Within HSE06-D3(BJ)//r²SCAN+rVV10 with a ωB97M-V cluster correction, the etch step (*Si)3CH + OH(g) → (*Si)3C• + H2O(g) (OH• taking H) on 4H-SiC(0001̄) with one H on each top C atom (0.98 nm² cell) (remark: not checked against measurements; its electronic state is in doubt; on the hexagonally stacked one of this polytype's two terraces; the gas has taken charge in one state, which semilocal DFT tends to put too low) is found to have an adsorption energy before reaction (negative if bound) of -0.08 eV.

The reaction O-AlEt2* + OH → O-AlEt(OH)* + Et (ligand's substitution by a radical; following O-H* + AlEt3 → O-AlEt2* + C2H6; the grafted Al is bonded to one O and one OH of the surface) on hydroxylated α-Al₂O₃(0001) with 15.3 bridging OH/nm² (1.37 nm² cell) was studied in r²SCAN+rVV10 (remark: not checked against measurements; an electron probably moves on adsorption; the surface has already gained unpaired spins), where its adsorption energy before reaction (negative if bound) equals -2.27 eV.

Within HSE06-D3(BJ)//r²SCAN+rVV10 with a ωB97M-V cluster correction, the reaction N-SiH2(NHtBu)* + H → N-SiH(NHtBu)* + H2 (hydrogen abstraction by a radical; following N-H* + SiH2(NHtBu)2 → N-SiH2(NHtBu)* + tBuNH2; the grafted Si is bonded to one NH of the surface) on β-Si₃N₄(0001) slab with 6.0 NH₂ and 6.0 NH surface sites per nm² (1.50 nm² cell) (remark: not checked against measurements; no other adsorption site was searched) is found to have a reactant adsorption energy (negative if bound) of -0.04 eV.

The reaction O-AlMeCl* + H2O → O-AlCl(OH)* + CH4 (co-reactant's ligand exchange; following O-H* + AlMe2Cl → O-AlMeCl* + CH4; the grafted Al is bonded to one O and one OH of the surface) on hydroxylated monoclinic HfO2(-111), with 2.3 terminal OH and 2.3 bridging OH per nm² (1.31 nm² cell) was studied in ωB97M-V//r²SCAN+rVV10 (remark: not checked against measurements), where its adsorption energy before reaction (negative if bound) equals -1.43 eV, its E_rxn (separated products vs. separated reactants) equals -1.38 eV, its reaction energy at the most stable site found, from separated reactants to separated products equals -1.82 eV, its pre-desorption reaction energy, from separated reactants to adsorbed products equals -1.70 eV and its desorption energy of the gas-phase product equals 0.32 eV.

The reaction Ge-H* + SiH2Cl2 → Ge-SiH2Cl* + HCl (ligand exchange on a hydrogen-ended surface) on Ge(100)-(2×1), with one H on each dimer atom (1.28 nm² cell) was studied in ωB97M-V//r²SCAN+rVV10 with a CCSD(T) cluster correction (remark: not checked against measurements), where its adsorption energy before reaction (negative if bound) equals -0.36 eV, its E_rxn (separated products vs. separated reactants) equals 0.45 eV, its pre-desorption reaction energy, from separated reactants to adsorbed products equals 0.22 eV and its desorption energy of the gas-phase product equals 0.24 eV.

The etch step (*O)3Si(NH2) + H2O(g) → (*O)3Si(OH) + NH3(g) (H2O replacing NH2) on α-cristobalite SiO₂ (101) slab, NH₂ coverage 4.9 nm⁻² (1.63 nm² cell) was studied in rev-vdW-DF2//r²SCAN+rVV10 (remark: not checked against measurements; the surface is metastable, as it has a lower form), where its reactant adsorption energy (negative if bound) equals -0.51 eV, its energy of reaction for infinitely separated reactants and products equals -0.29 eV, its reaction energy from separated reactants to separated products at the most favorable site found equals -0.54 eV and its energy change on forming the adsorbed products from the separated reactants equals -0.55 eV.

The reaction PH3(g) + Cl* → PH2* + HCl(g) (exchange with a surface group; the molecule's H atom bonds to the surface group's Cl atom, and the rest of the molecule stays on the surface) at a surface Ga atom on otherwise adsorbate-free GaAs(110) surface (a neighbouring As bears H, 1.35 nm² cell) was studied in ωB97M-V//r²SCAN+rVV10 (remark: not checked against measurements), where its adsorption energy before reaction (negative if bound) equals -1.03 eV, its E_rxn (separated products vs. separated reactants) equals 1.09 eV, its pre-desorption reaction energy, from separated reactants to adsorbed products equals 0.78 eV and its desorption energy of the gas-phase product equals 0.31 eV.

Within HSE06-D3(BJ)//r²SCAN+rVV10, the etch step *GaBr + HBr(g) → *GaBr-Br + H (on 1 P), where Br is shared with Ga (HBr splitting its H-Br bond; once the site has reacted with 1 HBr) on clean GaP(110) (1.25 nm² cell) (remark: not checked against measurements) is found to have an adsorption energy before reaction (negative if bound) of -0.85 eV.

Within rev-vdW-DF2//r²SCAN+rVV10, the etch step CHF3(g) → CHF2 (on 3 Ti) + F (on 3 Ti) (CHF3 breaking its C-F bond) on TiN(111), Ti-terminated, no adsorbates (0.93 nm² cell) (remark: not checked against measurements; its electronic state is in doubt; r2SCAN+rVV10's magnetism here may be an artefact) is found to have an adsorption energy before reaction (negative if bound) of -0.17 eV and a reaction energy referenced to the separated reactants of -3.54 eV.

The ligand transfer F* + TaCl5 → Cl* + TaFCl4, which hands Cl to a top Li atom (originally bonded to 5 F) on LiF surface with (100) orientation (1.18 nm² cell) was studied in ωB97M-V//r²SCAN+rVV10 (remark: not checked against measurements), where its adsorption energy before reaction (negative if bound) equals -1.41 eV, its reaction energy at infinite separation of both reactants and products equals -0.07 eV, its energy of the adsorbed product state with respect to the separated reactants equals -1.25 eV and its desorption energy of the volatile product equals 1.18 eV.

Within HSE06-D3(BJ)//r²SCAN+rVV10, the reaction GeH3SiH3(g) + H* → SiH3* + GeH4(g) (exchange with a surface group; the molecule's Si atom gives one of its own H atoms to the leaving group, and takes the surface's) at a surface Si atom on H-Si(111) surface (1.15 nm² cell) (remark: not checked against measurements) is found to have a reactant adsorption energy (negative if bound) of -0.34 eV, an energy of reaction ΔE_r (reactants and products both separated) of -0.29 eV, a pre-desorption reaction energy E_rxn (vs. separated reactants) of -0.53 eV and an E_des of the gas-phase product of 0.25 eV.

Within HSE06-D3(BJ)//r²SCAN+rVV10, the reaction NH3(g) + CH3* → NH2* + CH4(g) (exchange with a surface group; the molecule's H atom bonds to the surface group's C atom, and the rest of the molecule stays on the surface) at a surface Ga atom on otherwise H-terminated GaN(0001) under +3.0% in-plane strain (H on three top atoms in four, a neighbouring Ga bears H, 1.11 nm² cell) (remark: not checked against measurements) is found to have an adsorption energy before reaction (negative if bound) of -1.90 eV, an E_rxn (separated products vs. separated reactants) of -0.51 eV, a pre-desorption reaction energy, from separated reactants to adsorbed products of -0.62 eV and a desorption energy of the gas-phase product of 0.11 eV.

The ligand transfer Cl* + HI → I* + HCl, which hands I to a top La atom (originally bonded to 8 Cl) on LaCl₃ surface with (101̄0) orientation (1.96 nm² cell) was studied in r²SCAN+rVV10 (remark: not checked against measurements), where its adsorption energy before reaction (negative if bound) equals -0.44 eV, its reaction energy at infinite separation of both reactants and products equals 0.16 eV, its energy of the adsorbed product state with respect to the separated reactants equals -0.20 eV, its desorption energy of the volatile product equals 0.37 eV and its overall reaction energy for the lowest-energy surface structure found, separated reactants to separated products equals -0.05 eV.

The reaction O-H* + Sn(NMe2)4 → O-Sn(NMe2)3* + HNMe2 (first ligand exchange) on hydroxylated β-Ga2O3(010), with 5.8 terminal OH and 5.8 bridging OH per nm² (1.37 nm² cell) was studied in rev-vdW-DF2//r²SCAN+rVV10 (remark: not checked against measurements), where its reactant adsorption energy (negative if bound) equals -1.34 eV, its energy of reaction ΔE_r (reactants and products both separated) equals -1.10 eV, its reaction energy from separated reactants to separated products at the most favorable site found equals -1.90 eV, its pre-desorption reaction energy E_rxn (vs. separated reactants) equals -1.63 eV and its E_des of the gas-phase product equals 0.53 eV.

Within r²SCAN+rVV10, the reaction O-TiCl3* + H2O → O-TiCl2(OH)* + HCl (co-reactant's ligand exchange; following O-H* + TiCl4 → O-TiCl3* + HCl; the grafted Ti is bonded to two O and one OH of the surface) on amorphous Ta₂O₅ with a surface OH density of 4.7 nm⁻² (1.27 nm² cell) (remark: not checked against measurements; one patch of a glass that a learned potential made) is found to have a reactant adsorption energy (negative if bound) of -0.95 eV, an energy of reaction ΔE_r (reactants and products both separated) of 0.23 eV, a reaction energy from separated reactants to separated products at the most favorable site found of 0.00 eV, a pre-desorption reaction energy E_rxn (vs. separated reactants) of -0.25 eV and an E_des of the gas-phase product of 0.48 eV.

The reaction H(g) + F* → HF(g) (abstraction by a radical) at a surface C atom on otherwise hydrogen-terminated diamond(111) (a neighbouring C bears H, 0.88 nm² cell) was studied in r²SCAN+rVV10 (remark: not checked against measurements), where its adsorption energy before reaction (negative if bound) equals -0.04 eV, its E_rxn (separated products vs. separated reactants) equals -0.88 eV, its pre-desorption reaction energy, from separated reactants to adsorbed products equals -0.93 eV and its desorption energy of the gas-phase product equals 0.05 eV.